First-principles data

formula & symmetry & system & functional & result \\
\hline
Sn$_{3}$Ge$_{2}$Si & Cm, No. 8 & (010) surface, 8.6 Å layer with hydrogen surface passivation & r2SCAN & surface energy referenced to the bulk and molecular H$_{2}$ 0.389 J/m² \\
BiTeO$_{3}$I & P2$_{1}$/c, No. 14 & neutral oxygen vacancy (V$_{\mathrm{O}}$) (site 1 of 3), supercell of 24 atoms & r²SCAN+D3(BJ) & theoretical largest energy gap near the Fermi level 1.794 eV; theoretical highest occupied to lowest unoccupied eigenvalue gap 1.794 eV \\